Calculated properties

tetragonal YbCoGa5 (P4/mmm) by r2SCAN meta-GGA → density of states at the Fermi energy including spin-orbit interaction 0.50 per eV per atom